r²SCAN predicts that Mg₁₄AlSn [P-6m2] has a calculated energy gap of 0.00 eV.
HSE06 predicts that BiMg2InO6 [R3] has a calculated energy gap of 2.60 eV.